With r²SCAN+U, we obtain for Sr2InMoO6 (P21/c) an elastic constant C44 of 73.0 GPa, an elastic constant C55 of 75.6 GPa, an elastic constant C66 of 78.1 GPa, an elastic constant C15 of -2.6 GPa, an elastic constant C25 of 3.9 GPa and an elastic constant C35 of 1.0 GPa.
Calculations on ScTiCoIr (F-43m) with r2SCAN meta-GGA yield a CIE L* of 78, an a* coordinate in CIELAB color space of -2, a colour coordinate b* of 0.00 and a C* (CIELAB color) of 2.
Calculations on MnPd5In4 (P4/mmm) with r2SCAN meta-GGA yield a CIE L* of 75, an a* coordinate in CIELAB color space of 7, a colour coordinate b* of 7 and a C* (CIELAB color) of 10.
With r2SCAN meta-GGA, we obtain for Zr2AgZn16 (R3m) a bare intraband plasma frequency ħω_p of 3.89 eV, a lowest plasmon energy ħω_pl of 13.22 eV, a solar absorptance at zero transmittance of 42 %, a fraction of daylight transmitted by a 10-nm-thick film of 20 %, a width of the energy range where the principal components of Re ε differ in sign of 0.00 eV and a mean ε2 over 800–2500 nm (interband only, no Drude term) of 38.